First-principles data

1. tetragonal Ba5Si3 (P4/ncc, #130), neutral Si vacancy (next to 1 Si), supercell of 32 atoms, under silicon-rich conditions: r2SCAN formation energy E_f 1.75 eV
2. Cs2Mg2Br3I3 (P-6m2), neutral Cs vacancy (site 1 of 2), 30-atom cell, from the pure elements: PBE+D3 formation energy E_f 5.45 eV
3. orthorhombic SiGe (Iba2, #45), neutral Si vacancy, supercell of 32 atoms, under silicon-rich conditions: LDA (remark: doubtful: it includes the strain energy of another functional's geometry) formation energy E_f 1.34 eV
4. monoclinic IrRu3O8 (C2/m, #12), neutral O vacancy (site 3 of 3), 24-atom simulation cell, with respect to the elemental phases: r2SCAN (remark: doubtful: it includes the strain energy of another functional's geometry) formation energy E_f 3.95 eV